DFT results

Within r²SCAN+D3(BJ), a mercury-for-gallium substitution (site 3 of 5) in In3Ga5TeSe7 (P3m1, #156) (1 in 15) (remark: doubtful) is found to have a cell spin magnetic moment of 0.102 μB and a largest on-site spin moment of 0.025 μB.

a (0 0 1)-oriented ZrNiSi2 surface (Cmcm, #63) (5.7 Å film) was studied in DFT-PBEsol, where its WF equals 4.51 eV.

Within DFT-PBEsol, Cd2GeTe4 (I-42m, #121) is found to have a calculated Eg of 0.88 eV.

Within SevenNet-0 (machine-learned potential), a chromium-for-copper substitution in chalcopyrite CuAlTe2 (1 in 8) is found to have a substitution energy E_sub of 0.99 eV.